- Ti5Al2C3 [R-3m], -1% uniaxial strain along [0001]: PBE DOS within ~0.2 eV of E_F 0.314 states/eV per atom, total energy per atom referenced to zero strain 1.090 meV/atom, uniaxial stress σ (positive in tension) -2.692 GPa
- ordered ZnSn0.5Ge0.5O3 [R3, #146]: PBE (remark: doubtful: it includes the strain energy of another functional's geometry) E_form -1.48 eV atom⁻¹
- TaWSb2 [P-6m2, #187]: MACE-MPA-0 (machine-learned potential) (remark: without LO-TO splitting) highest-frequency Γ mode without LO–TO splitting 193 cm^-1
- Al12CuAgIr2 [P3m1, #156], at 5 GPa: r²SCAN V/N 15.4 Å³ per atom